Simulation summary

* HfNbV2C4 (R3m), B substituting for C (site 8 of 8), 4.17% B: DFT-r2SCAN lattice constant a 3.101 angstrom, c-axis lattice parameter 60.05 angstrom, mean distance between the dopant and its 6 nearest neighbours 2.212 angstrom, change in cell volume per atom 0.324 %
* Cd2Zn2SeTe3 (P-4m2), Cl substituting for Te (next to 2 Cd and 2 Zn), 1 in 12: DFT-r2SCAN lattice constant a 4.360 angstrom, c-axis lattice parameter 12.63 angstrom, mean distance between the dopant and its 4 nearest neighbours 2.722 angstrom, change in cell volume per atom -0.424 %